{"compound": "conversion of adsorbed CH2CHCHCH2 and adsorbed oxygen into adsorbed CH2CHCHCH and adsorbed OH on Rh(100)", "method": "optB88-vdW//rev-vdW-DF2", "remark": "the same calculation in rev-vdW-DF2 missed its lab check", "activation barrier with respect to the separately adsorbed reactants [eV]": 1.22}